DFT results

## ordered Hf0.5Zr0.5O2 (space group Pc), complex formed by a W atom occupying a Hf lattice site and a Sc atom occupying a Hf lattice site, polar orthorhombic phase, Hf and Zr in alternate (001) planes, charge 0, spin 1/2, about C1 symmetry, nucleus: Zr with 7 O at 2.03 to 2.27 Å, 3.41 Å from the atom with the most spin
HSE06 results
remark: hardly checked against measurements for such a metal; the isotropic part is numerically unsure by about 3 MHz; the isotropic part lacks core polarization
⁹¹Zr hyperfine interaction tensor eigenvalue closest to zero: -6.56 MHz
intermediate-magnitude principal value of the ⁹¹Zr hyperfine tensor: -7.28 MHz
⁹¹Zr principal hyperfine coupling constant of largest magnitude: -9.12 MHz

## monoclinic ZrO2 (space group P21/c), Cl on O's site next to Hf on Zr's site, charge 0, spin 1/2, on the O site with 3 Zr at a mean 2.09 Å, about C1 symmetry, nucleus: Zr with 7 O at 2.06 to 2.30 Å, 3.3 Å from the atom with the most spin
HSE06 results
remark: hardly checked against measurements for such a metal; much of the isotropic part may be the PAW potential's error; the isotropic part is numerically unsure by about 3 MHz; the orbital term is left out, and may be large; the isotropic part lacks core polarization
⁹¹Zr hyperfine interaction tensor eigenvalue closest to zero: 3.16 MHz
intermediate-magnitude principal value of the ⁹¹Zr hyperfine tensor: 4.73 MHz
⁹¹Zr principal hyperfine coupling constant of largest magnitude: 5.64 MHz